formula; system; method; remark; IS energy referenced to the separated reactants, neutral site and gas-phase HCl [eV]; saddle-point energy relative to the neutral site and HCl at infinite separation [eV]; ΔEFS vs. neutral site + HCl(g) [eV]
O-vacancy center near the interface of a nitrided SiO2 gate dielectric on polar-oriented 4H-SiC; 0.4 Å into the amorphous SiO2 from interface 1, the Si face, (0001), of 4H-SiC against nitrided SiO2, total charge 0, reaction: Si-Si + HCl → Si-Cl + H-Si; DFT (r2SCAN); "one path at one site in one model; may include a change elsewhere in the stack; not checked against measurements"; 0.17; 0.90; -0.89